{"formula": "tetragonal Os₂ThSi₂", "sg": "I4/mmm, no. 139", "case": "+3% [001] uniaxial strain", "xc": "PBEsol", "remark": "without LO-TO splitting", "highest phonon wavenumber at q = 0 (without LO–TO splitting) [cm^-1]": 390}
{"formula": "matlockite PbFCl", "case": "-4.5% [001] uniaxial strain", "xc": "PBEsol", "remark": "without LO-TO splitting", "highest phonon wavenumber at q = 0 (without LO–TO splitting) [cm^-1]": 292}
{"formula": "hexagonal MoWSe₄", "sg": "P6̄m2, no. 187", "case": "(0001) in-plane biaxial strain of +2.4%", "xc": "LDA", "remark": "without LO-TO splitting", "highest phonon wavenumber at q = 0 (without LO–TO splitting) [cm^-1]": 348}
{"formula": "cubic SnBaN₃", "sg": "Pm3̄m, no. 221", "case": "under 3 GPa", "xc": "r2SCAN", "remark": "without LO-TO splitting", "highest phonon wavenumber at q = 0 (without LO–TO splitting) [cm^-1]": 677}
{"formula": "monoclinic V₂NbTaO₁₀", "sg": "Pm, no. 6", "case": "(100) in-plane biaxial strain of +1.2%", "xc": "r2SCAN", "remark": "without LO-TO splitting", "highest phonon wavenumber at q = 0 (without LO–TO splitting) [cm^-1]": 970}
{"formula": "orthorhombic Sb₂SSeI₂", "sg": "Pmn2₁, no. 31", "xc": "PET-MAD-S 1.6+D3(BJ) (machine-learned potential)", "remark": "without LO-TO splitting", "highest phonon wavenumber at q = 0 (without LO–TO splitting) [cm^-1]": 318}
{"formula": "rhombohedral Sn₂GeSiO₆", "sg": "R3, no. 146", "xc": "MACE-MPA-0 (machine-learned potential)", "remark": "without LO-TO splitting", "highest phonon wavenumber at q = 0 (without LO–TO splitting) [cm^-1]": 688}
{"formula": "tetragonal AlSc₄N₅", "sg": "I4/mmm, no. 139", "xc": "r2SCAN", "remark": "without LO-TO splitting", "highest phonon wavenumber at q = 0 (without LO–TO splitting) [cm^-1]": 792}
{"formula": "orthorhombic Hf₂MgO₅", "sg": "Cmcm, no. 63", "xc": "SevenNet-0 (machine-learned potential)", "remark": "without LO-TO splitting", "highest phonon wavenumber at q = 0 (without LO–TO splitting) [cm^-1]": 689}
{"formula": "tetragonal Y₂DyO₄Cl", "sg": "P4/mmm, no. 123", "xc": "SevenNet-0 (machine-learned potential)", "remark": "without LO-TO splitting", "highest phonon wavenumber at q = 0 (without LO–TO splitting) [cm^-1]": 541}
{"formula": "Al2ScLuO6", "sg": "P3m1", "xc": "SevenNet-l3i5 (machine-learned potential)", "remark": "without LO-TO splitting", "highest phonon wavenumber at q = 0 (without LO–TO splitting) [cm^-1]": 851}
{"formula": "orthorhombic NbZrHf₂Si₄", "sg": "Pmm2, no. 25", "xc": "PET-MAD-S 1.6 (machine-learned potential)", "remark": "without LO-TO splitting", "highest phonon wavenumber at q = 0 (without LO–TO splitting) [cm^-1]": 374}